Calculated properties

Compound & Symmetry & Case & Theory & Remark & Result \\
\hline
copper mercury gallium telluride (CuHg₂GaTe₄) & I-42m & - & DFT (r2SCAN) & - & a-axis lattice constant 6.261 angstrom; c lattice constant 12.74 angstrom \\
Mg-Al-Pd-Cu compound Mg₉AlPd₄Cu₂ & Cm & middle impurity pair & DFT-LDA & - & density of states within about 0.4 eV of the Fermi energy 0.334 states/eV per atom \\
Cd4Se3S & P-43m & - & DFT (PBEsol) & - & highest Γ-point phonon frequency of the simulation cell 256.3 cm⁻¹; excess enthalpy over a mechanical mixture of F-43m CdS and F-43m CdSe 4.231 meV per atom \\
molybdenum ruthenium germanide (MoRuGe) & - & (11-20) film, thickness: approx. 8 Å, indexing: ordered cell, substitution: Co for outermost Ru & DFT (PBEsol) & - & density of states within about 0.2 eV of the Fermi energy 0.698 states/eV per atom \\
potassium lead phosphide (KPbP) & P6₃mc & - & PBEsol+D3(BJ) & - & calculated widest band gap in the vicinity of the Fermi level 0.496 eV; calculated HOMO-LUMO energy gap ΔEHL 0.496 eV \\
CdZn3Se3Te & R3m & In substituting for Cd, 1 in 4 & DFT-LDA & doubtful: it includes the strain energy of another functional's geometry & substitutional energy 0.97 eV \\
CsRbAuP & Ama2 & (010) surface, 7.6 Å film & r²SCAN+D4 & - & work function Φ 1.68 eV \\
Nb-Ni compound Nb₃Ni & Pm-3n & Pt incorporated on the Ni sublattice (Pt_Ni), 1/8 substitution & rMS-RPBEl & - & density of states within about 0.4 eV of the Fermi energy 1.112 states/eV per atom \\